We ran r2SCAN on a defect pair of a Se atom occupying an As lattice site and a Ga-on-As antisite in zinc-blende gallium arsenide (charge -1) and found that its Bader charge of Ga (one atom 4.3 Å from the defect's centre) is 0.72 e, its Bader charge of As (mean over 6 atoms 5.3 Å from the defect's centre) is -0.67 e and its Bader charge of As (mean over 2 atoms 6.0 Å from the defect's centre) is -0.67 e.

We ran r2SCAN on r2SCAN+rVV10 geometries on a Ga atom (bonded to 3 C, and to N of the surface) of intact adsorbed GaMe3 on bare GaN (10-10) substrate (coverage 1.01 per nm²) (remark: at best metastable, as a reacted form is lower) and found that its Bader charge of Ga (ground state) is 1.32 e, its Bader charge of Ga (with the core hole, counting its charge) is 1.58 e and its adsorbate's gain of Bader electrons with the core hole (which overstates the charge transfer) is 0.24.

We ran r2SCAN on a defect pair of a Zn atom occupying a Ga lattice site and a S atom occupying an O lattice site in monoclinic gallium oxide (charge +3, on the Ga site with 6 O at 1.94 to 2.08 Å and the O site with 4 Ga at 1.87 to 2.07 Å) and found that its Bader charge of Ga (one atom 3.2 Å from the defect's centre) is 1.79 e, its Bader charge of O (one atom 3.6 Å from the defect's centre) is -1.30 e, its Bader charge of O (one atom 3.7 Å from the defect's centre) is -1.27 e, its Bader charge of Ga (mean over 2 atoms 3.8 Å from the defect's centre) is 1.90 e and its Bader charge of O (one atom 4.0 Å from the defect's centre) is -1.29 e.

We ran r2SCAN on a defect pair of a Ti atom occupying a Si lattice site and a Ga atom occupying a Si lattice site in 4H-silicon carbide (P6_3mc, No. 186) (4H polytype, charge -1, on the Si site with 4 C at 1.89 to 1.90 Å and the Si site with 4 C at 1.88 to 1.89 Å, atom: Ga with 4 C at 2.00 to 2.01 Å, part of the defect) and found that its Bader charge of Ga (ground state) is 1.24 e.

When an Au atom occupying a Ga lattice site in CuAu-I ordered GaInAs2 (P-4m2, No. 115) (In and Ga in alternate (001) planes (the real alloy is mostly random), charge 0, atom: Ga with 4 As at 2.43 to 2.49 Å, 4.3 Å from the defect) is calculated with r2SCAN, the Bader charge of Ga (ground state) is 0.67 e and the change in the Bader charge of Ga (from the perfect crystal) is -0.01 e.

We ran r2SCAN on a defect pair of a Mo atom occupying an In lattice site and a Ga atom occupying an In lattice site in bixbyite indium oxide (Ia-3, No. 206) (charge +3, on the In site with 6 O at 2.13 to 2.23 Å, atom: Ga with 5 O at 1.94 to 2.06 Å, part of the defect) and found that its Bader charge of Ga (ground state) is 1.93 e.

When an Ir atom occupying a Ga lattice site in zinc-blende gallium phosphide (charge +2, atom: Ga with 4 P at 2.35 to 2.43 Å, 3.9 Å from the defect) is calculated with r2SCAN, the Bader charge of Ga (ground state) is 0.78 e and the change in the Bader charge of Ga (from the perfect crystal) is -0.02 e.

We ran r2SCAN on r2SCAN+rVV10 geometries on a Ga atom (in C4H10GaO3; bonded to 2 C, and to O of the surface) of the adsorbed product of the step O-GaEt2* + O3 → O-GaEt(CH2CH2-OOOH)* (earlier: GaEt3 binds at O-H and loses Et as C2H6) on α-cristobalite SiO2(101) with 4.9 Q³ silanols/nm² (coverage 0.61 per nm²) (remark: the product may have lower forms) and found that its Bader charge of Ga (ground state) is 1.47 e, its Bader charge of Ga (with the core hole, counting its charge) is 1.76 e and its adsorbate's gain of Bader electrons with the core hole (which overstates the charge transfer) is 0.17.

We ran r2SCAN on a Ga atom occupying a C lattice site in HfC (hafnium carbide) (Fm-3m, No. 225) and found that its Bader charge of Ga is -0.98 e, its magnetic moment of Ga is 0 μB, its relaxation volume is 12.0 Å³ and its shortest Ga-Hf distance is 2.51 Å.

When a defect pair of substitutional Ga and substitutional Bi in diamond-cubic germanium (at the measured lattice, charge 0, atom: Ga with 3 Ge at 2.40 Å and 1 Bi at 2.68 Å, part of the defect) is calculated with r2SCAN, the Bader charge of Ga (ground state) is 0.32 e.

When a single interstitial Ga atom in a-W64B20N16 (relaxed from the largest voids, mean over sites) is calculated with r2SCAN (remark: a learned potential made the glass), the Bader charge of Ga (at the easiest hop's saddle) is 0.22 e, the Bader volume of Ga (at the easiest hop's saddle) is 13.2 Å³, the magnetic moment of Ga (at the easiest hop's saddle) is 0 μB and the distance from Ga to its nearest atom (at the easiest hop's saddle) is 2.15 Å.

We ran r2SCAN on r2SCAN+rVV10 geometries on a Ga atom (in C2H6Ga; bonded to 2 C, and to 2 O of the surface) of reacted GaMe3 (split into C2H6Ga (on O) and CH3O (with O from the slab, with no bond to the surface)) on bare Cu2O (111) substrate (coverage 0.81 per nm²) (remark: another termination may be more stable; the surface is metastable, as it has a lower form; includes a rearrangement of the slab; other products may be lower) and found that its Bader charge of Ga (ground state) is 1.47 e, its Bader charge of Ga (with the core hole, counting its charge) is 1.79 e and its adsorbate's gain of Bader electrons with the core hole (which overstates the charge transfer) is 0.23.

We ran r2SCAN on Ga diffusing interstitially in Ta4N5 (I4/m, No. 87) and found that its Bader charge of Ga (in the lowest state) is 1.72 e, its magnetic moment of Ga (in the lowest state) is 0 μB, its relaxation volume (in the lowest state) is 6.0 Å³ and its shortest Ga-N distance (in the lowest state) is 2.08 Å.